formula & symmetry & theory & shear modulus [GPa] & Young's modulus E [GPa] \\
\hline
Pr$_3$Si$_6$N$_{11}$ & P4bm, tetragonal & r2SCAN+rVV10 & 109 & 267 \\
CePt$_3$B & P4mm, tetragonal & r²SCAN & 65 & 175 \\
CaZnOS & P63mc & r²SCAN & 38 & 98 \\
LaMgSn2 & I-42m & r²SCAN & 37 & 92 \\
Zr6ON5 & P63/mcm & r²SCAN & 122 & 313 \\
Rh$_7$Ir$_3$ & C2/m, monoclinic & r²SCAN & 185 & 464 \\
YTe$_3$ & Cmcm, orthorhombic & r2SCAN+D4 & 24 & 60 \\
PdCr$_2$O$_6$ & Pnnm, orthorhombic & r²SCAN & 88 & 226 \\
Ni7O8 & Fm-3m & r2SCAN+U & 99 & 252 \\
Heusler Pd$_2$TiAl & Fm$\bar{3}$m, cubic & r²SCAN & 32 & 91 \\
Sr$_3$Bi$_2$Se$_6$ & Cmcm, orthorhombic & r²SCAN & 17 & 47 \\
Er2ZnS4 & Pnma & r²SCAN & 32 & 84 \\
ullmannite NiSbS & - & r2SCAN+rVV10 & 60 & 151 \\
MnGaAl$_2$ & I4/mmm, tetragonal & r²SCAN & 54 & 135 \\
Fe$_7$Pt & Im$\bar{3}$m, cubic & r²SCAN & 83 & 218 \\
TaGe$_2$ & P6$_2$22, hexagonal & LDA & 121 & 295 \\